Computed values

[r²SCAN+rVV10] tetragonal ordered HgSn0.5Ge0.5As2 (I-4), (102) facet: surface formation energy = 0.6 J/m²